| Crystal | Symmetry | Case | Functional | Result |
|---|---|---|---|---|
| Mg$_5$O$_6$Zn | C2/m | [001]–[010] shear strain: +3% | PBEsol+U | elastic strain energy 2.397 meV per atom; σ$_{shear}$ 2.753 GPa |
| TaNb3N4 | P-6m2 | - | MACE-MPA-0 (machine-learned potential) | formation energy per atom -1.1 eV atom⁻¹ |
| CuS$_2$Zn | P3m1 | - | PET-MAD-S 1.6 (machine-learned potential) | lowest zone-center optical phonon frequency (negative if imaginary) 72.89 cm-1 |
| H$_2$Pd$_2$Th | P6/mmm | - | r2SCAN | calculated density 10.94 g/cm3; ⟨d$_{NN}$⟩ 1.980 Å; cell parameter a 4.661 Å; lattice parameter c 3.606 Å; average Pd-site bond length (2 nearest neighbors) 1.803 Å |
| GaInP$_2$ | P3m1 | - | PBE | mean atomic volume 24 Å^3/atom |
| HfO$_8$Ti$_3$ | Cm | 5 GPa | PBE | effective mass of electrons 0.70 m_e |
| Ga$_2$IrPtSc$_4$ | R$\bar{3}$m | (0001) in-plane biaxial strain of -1.6% | PBEsol | cell parameter a 4.547 Å; lattice parameter c 22.95 Å; calculated density 8.564 g/cm3; ⟨d$_{NN}$⟩ 2.791 Å; shortest bond length from Sc to its first coordination sphere 2.785 Å; longest Sc bond length in the first coordination shell 2.896 Å |
| Pd3Co3GeSi2 | P-6 | - | PBEsol | magnetic moment per atom 0.2 μB/atom |
| Ge$_2$HfO$_8$Sn | Cm | - | PBE | mean atomic volume 13 Å^3/atom |
| CoMnMoSc | P4mm | - | PBEsol | calculated density 7.643 g/cm3; ⟨d$_{NN}$⟩ 2.562 Å; cell parameter a 2.991 Å; lattice parameter c 6.185 Å; average Mo-site bond length (8 nearest neighbors) 2.537 Å |
| CaBrCl (calcium bromide chloride) | P2/m | (001) biaxial strain, ε$_∥$ = +2.4%, ε$_⊥$ = 0 | PBEsol | lowest zone-center optical phonon frequency (negative if imaginary) 21.64 cm-1; average electronic part of the relative permittivity 2.992; isotropically averaged refractive index n(λ → ∞) 1.730 |
| Al$_3$AsNP | P3m1 | - | PBEsol | mean atomic volume 18 Å^3/atom |